With rev-vdW-DF2, we obtain for substitutional Se at the W site in a freestanding 2H-WSe₂ monolayer under a tensile biaxial strain of 2% (remark: not checked against measurements) a formation energy when neutral (from solid Se and bcc W) of 4.08 eV, an energy of formation when neutral, tungsten-rich environment of 4.80 eV and an energy of formation when neutral, selenium-rich environment of 2.63 eV. Calculations on the gas-phase abstraction Ru(CH2CHCHCH2)(PhEt) + CH3 → Ru(cyclo[C(CH2CH2)CHCHCHCHCH])(CH2CHCHCH2) + CH4 (PhEt: ethylbenzene) with transition-state theory with Eckart tunneling on PBE0-D3(BJ)//ωB97X-D3(BJ) (remark: not checked against measurements) yield a log10 k_HPL at 100 °C (k in cm³/molecule/s) of -18.9, a log10 k_HPL at 200 °C (k in cm³/molecule/s) of -18.0, a log10 k_HPL at 300 °C (k in cm³/molecule/s) of -17.3 and a log10 k_HPL at 400 °C (k in cm³/molecule/s) of -16.7. Calculations on the gas-phase dissociative electron attachment e⁻ + Mo(SiH3)F5 → Mo(SiH3)F4 + F⁻ with PBE0-D3(BJ)//ωB97X-D3(BJ) (remark: not checked against measurements) yield a 0 K thermochemical threshold energy of 0.21 eV. Calculations on the bond-breaking step that turns adsorbed CHC into adsorbed C2 plus hydrogen adatom on Al/Sc-terminated Al₃Sc(111) with harmonic transition-state theory on RPBE//rev-vdW-DF2 (remark: the surface itself rearranges) yield a log10 kf(200 °C) in s⁻¹ of 3.9, a log10 kf(300 °C) in s⁻¹ of 5.5, a log10 kf(400 °C) in s⁻¹ of 6.7 and a common logarithm of the rate constant of the back reaction in s⁻¹ per site, at 300 °C and unit coverages of 3.9. Calculations on Sr_Al in α-aluminium oxide with r2SCAN meta-GGA yield a number of unpaired electrons per defect of charge 0 of 1 and a number of unpaired electrons per defect of charge -1 of 0.0. With rev-vdW-DF2//r²SCAN+rVV10, we obtain for the reaction La(NH3)2* + 3 Cl* → La vacancy + LaCl3(NH3)2(g) at a top La atom (originally bonded to 8 Cl) on LaCl₃(101̄0) facet (1.96 nm² surface cell) (remark: not checked against measurements; a state may be metastable) an E_des of the etch product of 4.01 eV. With r2SCAN meta-GGA, we obtain for Cu-for-Al substitution at the metastable Σ5 (310)[001] STGB of θ-CuAl₂ (substituting on the most compressed Al site, one antisite atom per 0.91 nm²) (remark: not checked against measurements) a bulk-to-segregation-site energy difference for the solute, substitutional in bulk CuAl₂ as reference (negative = exothermic segregation) of -0.75 eV. Calculations on zinc blende ZnO with Sc on 4.17% of the cation sites and compensating vacancies on 2.08% of the cation sites (stress-free, one quasi-random Zn45Sc2O48 cell) with HSE06 on r²SCAN+rVV10 geometries (remark: not checked against measurements) yield an energy relative to the wurtzite phase of 24.2 meV per formula unit. With rev-vdW-DF2, we obtain for Co(NO) adsorbed on CoSi₂(110) exposing both Co and Si atoms (remark: this method missed its lab check) a formation energy ΔEf with respect to solid cobalt and gaseous NH₃, H₂O and H₂ of 1.37 eV. With r²SCAN+rVV10//rev-vdW-DF2, we obtain for the reaction AlH2(Me-amd)* → AlH2* + Me-amd* on Al-terminated RuAl(100) (Me-amd: N,N'-dimethylacetamidinate) (remark: this method puts whole depositions too far uphill) a ΔEr (each adsorbed species calculated separately) of 0.27 eV. With r2SCAN meta-GGA, we obtain for an O atom (bonded to 3 Ga; 2.90 Å from the defect) at an O vacancy holding one H (charge -1; as H on metal; the missing O was bonded to 3 Ga; nearest metals Ga at 1.7 Å, Ga at 1.9 Å, Ga at 2.2 Å, Ga at 2.7 Å and Ga at 3.2 Å) in amorphous Ga₂O₃ (a-Ga₂O₃) (remark: not checked against measurements; a learned potential made the glass; metals trap two of the electrons, and in HSE06 such forms are almost never as stable as charge +1; without the cell's charged background, about 0.2 eV higher per unit of positive charge; with the core hole its sign may differ) an O 1s binding energy shift in the initial-state approximation, relative to the O mean in the pristine film of 0.36 eV and a change in the atom's initial-state O 1s binding energy on introducing the defect of -0.18 eV. With r2SCAN meta-GGA, we obtain for silver impurity at the CSL Σ5 (210)[001] symmetric tilt boundary in fcc rhodium (Γ = 1/0.81 atoms/nm²) (remark: this method missed its lab check) a solute segregation energy to the lowest-energy site from a substitutional site in bulk Rh (negative if bound) of -0.81 eV. Calculations on the reaction Mo(C2H5)Cp2Cl* + H* → MoCp2Cl* + C2H6* on Mo(110) with optB88-vdW//rev-vdW-DF2 (remark: this method puts whole depositions too far uphill) yield a ΔEr (each adsorbed species calculated separately) of 0.08 eV. With harmonic transition-state theory on RPBE//rev-vdW-DF2, we obtain for surface decomposition of SiCl₃* to SiCl₂* + Cl* on the Si termination of tetragonal-phase MoSi₂(112) a log10 kf(200 °C) in s⁻¹ of 6.0, a log10 kf(300 °C) in s⁻¹ of 7.1, a log10 kf(400 °C) in s⁻¹ of 7.9 and a common logarithm of the rate constant of the back reaction in s⁻¹ per site, at 300 °C and unit coverages of 5.9. Calculations on atomic oxygen adsorbed on the (0001) surface of ruthenium metal (Ru) (#194) (O adsorbed in an hcp hollow at the close-packed B-type step ({111}-like microfacet) and coordinated to 2 terrace and 1 step-bottom Ru, one adsorbate per 8.1 Å of step, unreconstructed stepped (011̄9) surface, alternating A- and B-type steps, average terrace width 10.5 Å) with DFT (PBEsol) (remark: not checked against measurements; on a coarse k-mesh; may be a saddle) yield an E − E(most stable step site) of 0.56 eV. With ωB97M-V//ωB97X-D3(BJ), we obtain for gaseous Ga(C5Me5)Me⁻ (rearranged, anion of: methyl(pentamethylcyclopentadienyl)gallium) a ground-state 2S + 1 value of 1.